Computed values

Formula  Symmetry  System  Functional  Calculated smallest direct gap [eV]
tritin tetroxide  P2₁/c, #14  under uniaxial strain of +1% in the [001] direction  r2SCAN  2.395